Computed values

HSE06 gives CoPt2Pd (P4/mmm) an elastic constant C13 of 163.9 GPa, an elastic constant C33 of 272.4 GPa, an elastic constant C44 of 90.12 GPa, a largest spin moment on one atom of 2.471 μB, a Poisson's ratio (Hill average) of 0.335 and a longitudinal speed of sound in a polycrystal of 4.381 km/s.

r2SCAN gives MgCs$_2$BrClI$_2$ (Immm, orthorhombic) a lowest optical phonon at the zone centre (negative if imaginary) of 32.66 cm⁻¹, a mean electronic relative permittivity of 3.021 and a long-wavelength refractive index (mean over directions) of 1.738.

MS2 gives Ge$_2$Si (P$\bar{3}$m1, trigonal) (-1.5% biaxial strain in the (0001) plane) a volume of 21.3 Å³/atom.

r2SCAN predicts that LaSr$_2$NaSe$_4$ (P2/m, monoclinic) (-1.5% biaxial strain in the (001) plane) has an energy relative to the unstrained cell of 3.298 meV/atom and a mean in-plane stress, positive in tension of -1.217 GPa.

rVV10 gives CdSnTe$_2$ (P3m1, trigonal) (on the lattice of SnZnTe2) (remark: without LO-TO splitting) a highest zone-center phonon of 175 cm-1.

DSH predicts that MoS$_3$ (Pnma, orthorhombic) has a calculated band gap of 1.60 eV.

HSE06 predicts that GaAuNi$_2$ (P4/mmm, tetragonal) has a bulk modulus of 177 GPa.

r2SCAN predicts that NiTiSi$_4$ (R$\bar{3}$m, rhombohedral) has a formation energy of -0.35 eV/atom.

r2SCAN gives InTi$_3$C$_2$ MAX phase a volume of 13.4 Å³/atom.

r²SCAN+D3(BJ) gives monoclinic Mo2ReS3Se2Te (Cm) a density of states within about 0.4 eV of the Fermi level of 0.527 states/eV per atom and a highest zone-centre vibration of the computed cell of 403.3 cm⁻¹.

HSE06 gives ZnVHf (P4/nmm, tetragonal) a calculated band gap of 0.00 eV.

r²SCAN+rVV10 gives orthorhombic SnTi$_3$ a formation energy of -0.36 eV/atom.